DFT results

orthorhombic magnesium germanium nitride (space group Pna2₁, #33) by r2SCAN meta-GGA → density 4.42 g/cm^3, energy relative to competing phases -255 meV atom⁻¹, cohesive energy of the solid 4.53 eV per atom [experimental value: density = 4.41 g/cm³ (X-ray density, X-ray powder diffraction)]
LuCo2Si2 (space group I4/mmm) by DFT (PBE) → volume per atom 14.2 A^3/atom
Ca2Fe2O5 (space group P21/m) by r2SCAN+U → formation energy from the elements -2.37 eV per atom [experimental value: Ca2Fe2O5 (Pnma): formation enthalpy = -511.3 kcal/mol (298 K)]
Ga₃Ru₂ (space group I4/mmm, #139), no spin by r2SCAN meta-GGA → density 9.91 g/cm^3, cohesive energy of the solid 4.57 eV per atom, density of states at the Fermi energy 0.376 per eV per atom
CdSr₂P₂ (space group Cmc2₁, #36) by r2SCAN meta-GGA → formation energy from the elements -1.10 eV per atom
wurtzite-stannite SnHgAg₂S₄ by r2SCAN+rVV10 → B0 59 GPa
CuCa₃Ba (space group Cmcm, #63) by DFT (PBE) → volume per atom 38.9 A^3/atom
ZrHfO₂F₄ (space group C2, #5) by r2SCAN meta-GGA → B0 139 GPa